{"formula": "SiH3* on Mo(110)", "case": "in-plane cell area 1.12 nm²", "xc": "rev-vdW-DF2", "average formation energy per adsorbate with respect to SiH4 and H2 gases, 0.9 adsorbates/nm² [eV]": -2.11, "average formation energy per adsorbate with respect to SiH4 and H2 gases, 1.8 adsorbates/nm² [eV]": -2.22, "average formation energy per adsorbate with respect to SiH4 and H2 gases, 2.7 adsorbates/nm² [eV]": -2.18}
{"formula": "an adlayer of atomic Si on Si-terminated PtSi(011) (axes b < a < c)", "case": "1.58 nm² cell", "xc": "rev-vdW-DF2", "remark": "not checked against measurements", "average formation energy per adsorbate with respect to SiH4 and H2 gases, 0.6 adsorbates/nm² [eV]": 0.04, "average formation energy per adsorbate with respect to SiH4 and H2 gases, 10.1 adsorbates/nm² [eV]": -0.18, "average formation energy per adsorbate with respect to SiH4 and H2 gases, 12.7 adsorbates/nm² [eV]": -0.13, "average formation energy per adsorbate with respect to SiH4 and H2 gases, 15.8 adsorbates/nm² [eV]": -0.10}
{"formula": "adlayer of atomic Al on Al-terminated θ-CuAl2(001)", "case": "in-plane cell area 1.46 nm²", "xc": "r²SCAN+rVV10//rev-vdW-DF2", "remark": "not checked against measurements; lies above a mixture of thinner and denser layers in rev-vdW-DF2", "mean formation energy per adsorbate at 2.7 per nm², against Al(s) [eV]": 0.18, "mean formation energy per adsorbate at 5.5 per nm², against Al(s) [eV]": 0.10, "mean formation energy per adsorbate at 8.2 per nm², against Al(s) [eV]": 0.04}
{"formula": "an adlayer of SiCl on Si-terminated NiSi2(111)", "case": "1.15 nm² cell", "xc": "rev-vdW-DF2", "remark": "not checked against measurements", "integral formation energy per adsorbate at 0.9 nm⁻² coverage, vs. SiH4(g), HCl(g) and H2(g) [eV]": -0.87, "integral formation energy per adsorbate at 3.5 nm⁻² coverage, vs. SiH4(g), HCl(g) and H2(g) [eV]": -1.22, "integral formation energy per adsorbate at 5.2 nm⁻² coverage, vs. SiH4(g), HCl(g) and H2(g) [eV]": -1.25, "integral formation energy per adsorbate at 10.4 nm⁻² coverage, vs. SiH4(g), HCl(g) and H2(g) [eV]": -0.89}
{"formula": "C adlayer on the Co(0001) surface", "case": "in-plane cell area 0.85 nm²", "xc": "RPBE//rev-vdW-DF2", "remark": "not checked against measurements; the surface itself rearranges; lies above a mixture of thinner and denser layers in rev-vdW-DF2", "average formation energy per adsorbate with respect to CH4 and H2 gases, 7.1 adsorbates/nm² [eV]": 2.25, "average formation energy per adsorbate with respect to CH4 and H2 gases, 9.4 adsorbates/nm² [eV]": 2.18}
{"formula": "an adlayer of atomic N on Ni-terminated δ-Ni2Si(100) (axes b < a < c)", "case": "1.05 nm² cell", "xc": "RPBE//rev-vdW-DF2", "remark": "not checked against measurements; the surface itself rearranges; may be far too high, as forms that rebuild the surface were set aside", "mean energy of formation per adsorbate from N2(g) at 7.6 per nm² [eV]": 0.79, "mean energy of formation per adsorbate from N2(g) at 9.6 per nm² [eV]": 0.93}
{"formula": "C adlayer on the mixed Si/Ti-terminated Ti5Si3(0001) surface", "case": "in-plane cell area 1.44 nm²", "xc": "r²SCAN+rVV10//rev-vdW-DF2", "remark": "not checked against measurements; run without spin, with rev-vdW-DF2's change with spin added; the program warned about an electronic state", "average formation energy per adsorbate with respect to CH4 and H2 gases, 0.7 adsorbates/nm² [eV]": -1.35}
{"formula": "an adlayer of atomic F on Si-terminated C49-TiSi2(021) (axes a < c < b)", "case": "1.36 nm² cell", "xc": "r²SCAN+rVV10//rev-vdW-DF2", "remark": "not checked against measurements; the surface itself rearranges; may be far too high, as forms that rebuild the surface were set aside", "mean energy of formation per adsorbate from F2(g) at 13.3 per nm² [eV]": -4.21, "mean energy of formation per adsorbate from F2(g) at 18.4 per nm² [eV]": -4.16}